According to HSE06, LaNiSb (F-43m, No. 216) has a theoretical smallest direct gap of 1.471 eV.